First-principles data

HSE06-D3(BJ)//r²SCAN+rVV10 predicts that the reaction Si-H* + RuO4 → Si-(RuO4·H)* on H-terminated Si(110) (one H per top-layer Si atom) (1.25 nm² cell) (remark: r2SCAN+rVV10 missed its lab check on barriers; a lower path may exist) has a transition-state energy relative to the separated reactants of -0.22 eV. HSE06-D3(BJ)//r²SCAN+rVV10 predicts that the reaction O-[C3H9Si]* + LaCp3 → O-La(C5H5)2* + [C3H9Si]C5H5 (LaCp3 = tris(cyclopentadienyl)lanthanum) at a full inhibitor layer of (dimethylamino)trimethylsilane (bound by SiMe3(NMe2) + H* → SiC3H9* + C2H7N; 2.8 per nm²) on amorphous SiO2 with 4.1 OH per 100 Å² of surface (1.45 nm² cell) (remark: not checked against measurements; a higher saddle may lie on the way; from a constrained structure, not a true saddle; one patch of a glass that a learned potential made; the slab has a lower form; the true top may be higher) has a transition-state energy relative to the separated reactants of 1.70 eV. rev-vdW-DF2//r²SCAN+rVV10 gives the reaction HfCl4 → HfCl3* + Cl* at a full inhibitor layer of thiophene (bound by thiophene → C4H3S* + ½ H2; 4.7 per nm²), less one molecule per cell, on Cu(111) (clean surface) (1.48 nm² cell) (remark: not checked against measurements; an unconfirmed saddle; the inhibitors move aside, over an unknown barrier) a transition-state energy relative to the separated reactants of -0.17 eV, an activation energy Ea referenced to the adsorbed state of 0.13 eV and a ΔETS = ETS(with inhibitor) − ETS(without inhibitor), best site on each surface of 0.47 eV. optB88-vdW//r²SCAN+rVV10 gives the reaction Ru(EtCp)2 → C14H17Ru* + H* (by C-H scission; Ru(EtCp)2 = bis(ethylcyclopentadienyl)ruthenium) at a full inhibitor layer of aniline (bound by aniline → C6H6N* + ½ H2; 2.7 per nm²) on W(110) (clean surface) (1.48 nm² cell) (remark: not checked against measurements; the inhibitors move aside, over an unknown barrier) a transition-state energy relative to the separated reactants of 0.71 eV, an activation energy Ea referenced to the adsorbed state of 1.89 eV, a ΔETS = ETS(with inhibitor) − ETS(without inhibitor), best site on each surface of 3.83 eV and an energy change of reaction from isolated reactants to adsorbed products of -0.29 eV. optB88-vdW//r²SCAN+rVV10 predicts that the reaction Hf(NMe2)4 → Hf(NMe2)3* + NMe2* (Hf(NMe2)4 = tetrakis(dimethylamido)hafnium) at a full inhibitor layer of butanethiol (bound by BuSH → C4H9S* + H*; 4.4 per nm²) on unpassivated (010)-oriented NiSi (Pnma axes, with b the smallest lattice constant) (1.13 nm² cell) (remark: not checked against measurements; from a constrained structure, not a true saddle; the slab has a lower form) has a transition-state energy relative to the separated reactants of 3.49 eV and a ΔETS = ETS(with inhibitor) − ETS(without inhibitor), best site on each surface of 5.49 eV. rev-vdW-DF2//r²SCAN+rVV10 gives the reaction [C6H6N]* + Si2Cl6 → Cl* + [C6H6N]Si(SiCl3)Cl2 at a full inhibitor layer of aniline (bound by aniline → C6H6N* + ½ H2; 4.5 per nm²) on bare TiN(100) (1.78 nm² cell) (remark: not checked against measurements; a higher saddle may lie on the way) a transition-state energy relative to the separated reactants of 2.36 eV. r²SCAN+rVV10 predicts that the reaction HfCl4 → HfCl3* + Cl* at a full inhibitor layer of butylphosphonic acid (bound by BuPO3H2 → PC4H10O3* + ½ H2; 5.4 per nm²), less one molecule per cell, on Co(0001) (clean surface) (1.47 nm² cell) (remark: not checked against measurements; from a constrained structure, not a true saddle; the inhibitors move aside, over an unknown barrier; the top may be a constrained point on the way into the layer) has a transition-state energy relative to the separated reactants of -0.50 eV and a ΔETS = ETS(with inhibitor) − ETS(without inhibitor), best site on each surface of 1.57 eV. HSE06-D3(BJ)//r²SCAN+rVV10 predicts that the reaction [C4H9S]* + GaMe3 → Me* + [C4H9S]GaMe2 (GaMe3 = trimethylgallium) at a full inhibitor layer of butanethiol (bound by BuSH + OH* → C4H9S* + H2O; 3.3 per nm²) on amorphous HfO2 with 6.7 OH per nm² (1.19 nm² cell) (remark: not checked against measurements; from a constrained structure, not a true saddle; one patch of a glass that a learned potential made; the products lie above the transition state) has a transition-state energy relative to the separated reactants of 0.24 eV. HSE06-D3(BJ)//r²SCAN+rVV10 predicts that the reaction N-H* + Hf(NMe2)4 → N-Hf(NMe2)3* + HNMe2 (Hf(NMe2)4 = tetrakis(dimethylamido)hafnium) at a full inhibitor layer of phenol (bound by phenol → C6H5O* + H*; 1.7 per nm²) on amorphous Si3N4 film surface with NH2 and NH site densities of 4.3 and 4.3 nm⁻², respectively (1.16 nm² cell) (remark: not checked against measurements; its edge-sharing tetrahedra may be unusually reactive; one patch of a glass that a learned potential made; the slab has a lower form) has a transition-state energy relative to the separated reactants of -0.32 eV, an activation energy Ea referenced to the adsorbed state of 0.92 eV, a ΔETS = ETS(with inhibitor) − ETS(without inhibitor), best site on each surface of 0.60 eV, an energy change of reaction from isolated reactants to adsorbed products of -0.88 eV and a reaction energy from the separated reactants to the separated products of -1.08 eV. optB88-vdW//r²SCAN+rVV10 gives the reaction [C4H9S]* + Ta(NtBu)(NMe2)3 → NMe2* + [C4H9S]Ta(NtBu)(NMe2)2 (Ta(NtBu)(NMe2)3 = (tert-butylimido)tris(dimethylamido)tantalum) at a full inhibitor layer of butanethiol (bound by BuSH → C4H9S* + ½ H2; 5.7 per nm²) on bare Ru(0001) (1.57 nm² cell) (remark: not checked against measurements; a surface atom is drawn up, over an unknown barrier; from a constrained structure, not a true saddle) a transition-state energy relative to the separated reactants of 7.82 eV and an activation energy Ea referenced to the adsorbed state of 8.80 eV. rev-vdW-DF2//r²SCAN+rVV10 predicts that the reaction O-H* + MoO2(acac)2 → O-MoO2(acac)* + Hacac (MoO2(acac)2 = bis(acetylacetonato)dioxomolybdenum) at a full inhibitor layer of aniline (bound by aniline + OH* → C6H6N* + H2O; 4.5 per nm²) on amorphous Al2O3 with 7.2 OH per 100 Å² of surface (1.11 nm² cell) (remark: not checked against measurements; a surface atom is drawn up, over an unknown barrier; from a constrained structure, not a true saddle; one patch of a glass that a learned potential made; the slab has a lower form) has a transition-state energy relative to the separated reactants of 4.74 eV. optB88-vdW//r²SCAN+rVV10 gives the reaction Hf(NMe2)4 → Hf(NMe2)3* + NMe2* (Hf(NMe2)4 = tetrakis(dimethylamido)hafnium) at a full inhibitor layer of ethanol (bound by EtOH → C2H5O* + ½ H2; 7.8 per nm²) on bare TaN(100) (cubic, distorted) (1.54 nm² cell) (remark: not checked against measurements; a structure isn't fully relaxed; from a constrained structure, not a true saddle; its electronic state is in doubt; the ideal slab's distortion is peculiar to this cell; the inhibitors move aside, over an unknown barrier) a transition-state energy relative to the separated reactants of 4.01 eV, an activation energy Ea referenced to the adsorbed state of 4.79 eV and a ΔETS = ETS(with inhibitor) − ETS(without inhibitor), best site on each surface of 6.85 eV.